At the DFT-PBEsol level, Cr2AgCu (P4/mmm) shows a density of states within about 0.4 eV of the Fermi level of 0.753 states/eV per atom and a largest spin moment on one atom of 2.563 μB. According to PBEsol+DMFT, rhombohedral CoF6Sn (R-3) has a largest lasting moment of a d shell in the paramagnet of 2.922 μB and a largest instantaneous moment of a d shell of 2.936 μB.